1. rhombohedral Mg3RhZn8 (R3m, No. 160): DFT-LDA (remark: doubtful: it includes the strain energy of another functional's geometry) E_f -0.24 eV atom⁻¹
2. monoclinic NiNbO4 (C2/m, No. 12): GGA-PBEsol E_f -1.88 eV atom⁻¹
3. Au4AgSn (C2/m): GGA-PBEsol E_f -0.07 eV atom⁻¹
4. monoclinic Ta2WTe4S2 (Cm, No. 8): r²SCAN+D3(BJ) E_f -0.55 eV atom⁻¹
5. Ca2AsH (P4/nmm): GGA-PBEsol E_f -0.99 eV atom⁻¹
6. monoclinic Cd4HgSeTe4 (Cm, No. 8): DFT-LDA E_f -0.35 eV atom⁻¹
7. ZrSnO4 (Pmma): HSE E_f -2.61 eV atom⁻¹
8. monoclinic In3GaSb2Bi2 (C2, No. 5): HSE (remark: doubtful: it includes the strain energy of another functional's geometry) E_f -0.14 eV atom⁻¹
9. tetragonal MgNi4As2 (P42/mnm, No. 136): OFR2 (remark: doubtful: it includes the strain energy of another functional's geometry) E_f -0.32 eV atom⁻¹
10. tetragonal Ba2Au (I4/mcm, No. 140): GGA-PBEsol E_f -0.45 eV atom⁻¹
11. LaBiO4 (C2/c): rSCAN (remark: doubtful: it includes the strain energy of another functional's geometry) E_f -2.21 eV atom⁻¹
12. hexagonal Zr3RhPd2Al3 (P-62m, No. 189): r²SCAN+rVV10 (remark: doubtful: it includes the strain energy of another functional's geometry) E_f -0.83 eV atom⁻¹
13. monoclinic Al3InAsSb3 (Cm, No. 8): OFR2 E_f -0.26 eV atom⁻¹
14. MnGe (P6/mmm): SevenNet-l3i5 (machine-learned potential) E_f -0.20 eV atom⁻¹
15. tetragonal Co5Ga4Al (P4/mmm, No. 123): r²SCAN (remark: doubtful: it includes the strain energy of another functional's geometry) E_f -0.27 eV atom⁻¹
16. monoclinic Ag2In2Se3S (Pc, No. 7): MACE-MPA-0 (machine-learned potential) E_f -0.44 eV atom⁻¹
17. hexagonal BaPdO3 (P63mc, No. 186): SevenNet-l3i5 (machine-learned potential) E_f -1.40 eV atom⁻¹
18. Zr8N8TeSe3 (Imm2): PET-OMAD-S (machine-learned potential) E_f -1.72 eV atom⁻¹
19. monoclinic Pb3GeSe4 (C2/m, No. 12): r²SCAN+rVV10 E_f -0.38 eV atom⁻¹
20. MgRu2Sn2 (P4/mbm): optB88-vdW (remark: doubtful: it includes the strain energy of another functional's geometry) E_f 0.11 eV atom⁻¹
21. triclinic lithium cadmium borate (P-1, No. 2): HSE E_f -2.04 eV atom⁻¹
22. monoclinic AsS2 (P21, No. 4): HSE (remark: doubtful: it includes the strain energy of another functional's geometry) E_f -0.09 eV atom⁻¹
23. IrGaGe2 (Cmcm): r²SCAN+SOC E_f -0.18 eV atom⁻¹
24. monoclinic Hf2Ni2Zn3 (C2/m, No. 12): PET-OMat-S (machine-learned potential) E_f -0.38 eV atom⁻¹